Computed values

According to r2SCAN meta-GGA, KHf₃Te₆ [P-3m1] has a ρ of 6.99 g/cc, a formation energy with respect to competing phases of 38 meV atom⁻¹, a cohesion energy of 4.38 eV per atom and a N(E_F) of 0.31 per eV per atom.
At the r2SCAN meta-GGA level, Y₃Ag₃Al₈ [Immm] shows a ρ of 4.95 g/cc, a formation energy with respect to competing phases of 24 meV atom⁻¹, a cohesion energy of 3.96 eV per atom and a N(E_F) of 0.30 per eV per atom.
According to r²SCAN+U+rVV10, TiICl₂ [P-1] has a ρ of 3.47 g/cc and a formation energy with respect to competing phases of 10 meV atom⁻¹.
When MnNb3S6 (P6322) is measured, the density is 4.78 g/cm³ (X-ray). At the r2SCAN meta-GGA level, MnNb3S6 [P6322] shows a ρ of 4.73 g/cc, a formation energy with respect to competing phases of -17 meV atom⁻¹, a cohesion energy of 5.35 eV per atom and a N(E_F) of 0.33 per eV per atom.
At the r²SCAN+rVV10 level, In₃AsSe₆ [P-1] shows a ρ of 5.44 g/cc, a formation energy with respect to competing phases of 35 meV atom⁻¹ and a cohesion energy of 3.23 eV per atom.
At the r2SCAN meta-GGA level, α-Sr₂CrO₄ [I4/mmm] shows a ρ of 5.38 g/cc, a formation energy with respect to competing phases of 7 meV atom⁻¹ and a N(E_F) of 0.24 per eV per atom.
According to r2SCAN meta-GGA, LuFe4Al8 [I4/mmm] has a ρ of 5.47 g/cc, a formation energy with respect to competing phases of -29 meV atom⁻¹, a cohesion energy of 4.36 eV per atom and a N(E_F) of 0.45 per eV per atom.
At the r2SCAN meta-GGA level, Ca2Pd4In3 [C2/m] shows a ρ of 7.23 g/cc, a formation energy with respect to competing phases of 63 meV atom⁻¹, a cohesion energy of 3.76 eV per atom and a N(E_F) of 0.45 per eV per atom.
According to r2SCAN meta-GGA, KCu₂NbSe₄ [Ama2] has a ρ of 4.56 g/cc, a formation energy with respect to competing phases of -2 meV atom⁻¹ and a cohesion energy of 4.02 eV per atom.
According to r2SCAN meta-GGA, Sc₂Mo [C2/m] has a ρ of 4.92 g/cc, a formation energy with respect to competing phases of 159 meV atom⁻¹, a cohesion energy of 4.40 eV per atom and a N(E_F) of 0.82 per eV per atom.
In the lab, ZnCO3 (R-3c) shows a density of 4.4 g/cm³ (hexagonal, 293 K). At the rev-vdW-DF2 level, smithsonite (ZnCO₃) [R-3c] shows a ρ of 4.38 g/cc and a formation energy with respect to competing phases of -84 meV atom⁻¹.
According to r2SCAN meta-GGA, TiNb5 [Cmmm] has a ρ of 7.94 g/cc, a formation energy with respect to competing phases of 20 meV atom⁻¹, a cohesion energy of 6.12 eV per atom and a N(E_F) of 1.47 per eV per atom.
According to r2SCAN meta-GGA, TiAl3C3 [P63/mmc] has a ρ of 3.58 g/cc, a formation energy with respect to competing phases of 58 meV atom⁻¹, a cohesion energy of 5.84 eV per atom and a N(E_F) of 0.20 per eV per atom.
At the r²SCAN+rVV10 level, Mo₄O₄(PO₄)₅ [Cc] shows a ρ of 3.27 g/cc, a formation energy with respect to competing phases of 12 meV atom⁻¹ and a cohesion energy of 5.55 eV per atom.
At the r2SCAN meta-GGA level, NaPbF3 [R3c] shows a ρ of 6.04 g/cc, a formation energy with respect to competing phases of 19 meV atom⁻¹ and a cohesion energy of 4.00 eV per atom.
According to r2SCAN meta-GGA, Y2O2(O2) [C2/m] has a ρ of 5.20 g/cc, a formation energy with respect to competing phases of 1 meV atom⁻¹ and a cohesion energy of 6.50 eV per atom.
According to r²SCAN+U, CsNiCrF₆ [Imma] has a ρ of 4.35 g/cc and a formation energy with respect to competing phases of -29 meV atom⁻¹.
At the r2SCAN meta-GGA level, Hf3GeC2 [P63/mmc] shows a ρ of 11.87 g/cc, a formation energy with respect to competing phases of -8 meV atom⁻¹, a cohesion energy of 7.35 eV per atom and a N(E_F) of 0.25 per eV per atom.
At the rev-vdW-DF2 level, BaAl₂O(BO₃)₂ [R32] shows a ρ of 3.00 g/cc and a formation energy with respect to competing phases of 32 meV atom⁻¹.
At the r²SCAN+rVV10 level, Cd₃BeS₄ [I-42m] shows a ρ of 4.52 g/cc, a formation energy with respect to competing phases of 26 meV atom⁻¹ and a cohesion energy of 3.38 eV per atom.
At the r2SCAN meta-GGA level, Sc₂GeTe₄ [C2/m] shows a ρ of 5.33 g/cc, a formation energy with respect to competing phases of 49 meV atom⁻¹ and a cohesion energy of 4.00 eV per atom.
According to r²SCAN+rVV10, CuMg₂InS₄ [Pmn2₁] has a ρ of 3.39 g/cc, a formation energy with respect to competing phases of 44 meV atom⁻¹ and a cohesion energy of 3.96 eV per atom.
At the r2SCAN meta-GGA level, PrZrIr [P4/nmm] shows a ρ of 9.56 g/cc, a formation energy with respect to competing phases of -30 meV atom⁻¹ and a N(E_F) of 1.05 per eV per atom.
In the lab, Ca2YW2O8(AsO4) (I41/a) shows a density of 5.95 g/cm³ (paraniite-(Y), single crystal, calculated from X-ray cell). At the r²SCAN+rVV10 level, Ca2YW2O8(AsO4) [I41/a] shows a ρ of 6.02 g/cc, a formation energy with respect to competing phases of -7 meV atom⁻¹ and a cohesion energy of 6.33 eV per atom.
At the r²SCAN+rVV10 level, Ba₆Rh₂Ag [C2/m] shows a ρ of 4.82 g/cc, a formation energy with respect to competing phases of 21 meV atom⁻¹, a cohesion energy of 3.31 eV per atom and a N(E_F) of 0.54 per eV per atom.
According to r²SCAN+U, Co₃(P₂O₇)₂ [P2₁/c] has a ρ of 3.57 g/cc and a formation energy with respect to competing phases of 42 meV atom⁻¹.
According to r2SCAN meta-GGA, ordered Cd₀.₅Zn₀.₅GeAs₂ [I-4] has a ρ of 5.41 g/cc, a formation energy with respect to competing phases of 10 meV atom⁻¹ and a cohesion energy of 2.90 eV per atom.
Experimentally, Sr2MnMoO6 ((NH4)3FeF6 type, Fm-3m) has a density of 5.516 g/cm³ (X-ray density). At the r2SCAN meta-GGA level, Sr₂MnMoO₆ [I4/mmm] shows a ρ of 5.72 g/cc, a formation energy with respect to competing phases of 18 meV atom⁻¹ and a cohesion energy of 5.61 eV per atom.
At the r2SCAN meta-GGA level, CaPr₂ [P6₃/mmc] shows a ρ of 4.57 g/cc, a formation energy with respect to competing phases of 17 meV atom⁻¹ and a N(E_F) of 1.01 per eV per atom.
According to r²SCAN+rVV10, Heusler HoCu₂In has a ρ of 9.76 g/cc, a formation energy with respect to competing phases of 30 meV atom⁻¹ and a N(E_F) of 0.32 per eV per atom.
At the r²SCAN+rVV10 level, Cs4Ti3S14 [C2/c] shows a ρ of 3.32 g/cc, a formation energy with respect to competing phases of -20 meV atom⁻¹ and a cohesion energy of 4.12 eV per atom.
At the r²SCAN+rVV10 level, Ba2W2N5 [C2/m] shows a ρ of 7.90 g/cc, a formation energy with respect to competing phases of -35 meV atom⁻¹, a cohesion energy of 5.99 eV per atom and a N(E_F) of 0.12 per eV per atom.